DFT results

cubic PbSe (lead selenide) (Fm-3m), (110) face, slab with a stepped cut, 17.5 Å thick, in-plane periodicity 6.18 Å by 8.74 Å | r2SCAN (remark: on a k-mesh that may miss the band edges) | calculated band gap of the slab (with its surface states) 0.97 eV
(111)-oriented Si slab with one Si-H bond per top atom, to which 0.9 HCl per nm² is then added, recoil ejection of H from the surface, outward normal impulse on an outermost hydrogen atom bound to 1 surface silicon atom, 1.15 nm² simulation cell at 0 K | r2SCAN (remark: on a coarse k-mesh that may miss the band edges) | calculated band gap of the slab (before the kick) 1.52 eV
initially bare monoclinic HfO2(-111), then modified (added HCl: 0.8 per nm²), recoil ejection of Cl from the surface, kick along the outward normal to the Cl atom, which has 3 Cl-Hf bonds to the surface and is outermost, 1.31 nm² cell at 0 K | r2SCAN (remark: on a coarse k-mesh that may miss the band edges) | calculated band gap of the slab (before the kick) 4.57 eV